DFT results

- KTa₃S₆(0001) surface (P-62m): r2SCAN meta-GGA surface energy σ 0.3 J/m²
- Si₂OTeF₄ (Cmcm): r2SCAN+rVV10 cell volume per atom 18 Å³ per atom